When ordered HfNiSi0.5Ge1.5 (space group Pm, no. 6) is calculated with PET-OMat-S (machine-learned potential), the enthalpy of mixing ΔH_mix from the Cmcm end members HfNiSi2 and HfNiGe2 is 11.51 meV/atom.